Computed values

Q: What does PBEsol give for v_Sc^0 (site 1 of 5) in Y3Sc5N8 (Pm, No. 6) (relative to the pure elements, supercell of 32 atoms) (remark: doubtful)?
A: The E_f is 10.1 eV.

Task: estimate the rMS-RPBEl result for ZrW2 (P63/mmc, No. 194).
Answer: near-Fermi-level density of states (DOS, window half-width ≈ 0.4 eV) 0.571 states/eV per atom